DFT results

When monoclinic ordered ZnSiAs₁.₅P₀.₅ (C2) is calculated with DFT (r2SCAN), the cell volume per atom is 20.8 Å3/atom.

We ran r2SCAN+rVV10 on tetragonal LaAu₃Ga₄ (P4/mmm) and found that its cell volume per atom is 19.9 Å3/atom.

When hexagonal RbSnP (P6₃mc) is calculated with r2SCAN+rVV10, the cell volume per atom is 30.9 Å3/atom.

We ran hybrid DFT (HSE06) on monoclinic Cu₂ZnGeTeS₃ (Cm) and found that its cell volume per atom is 20.8 Å3/atom.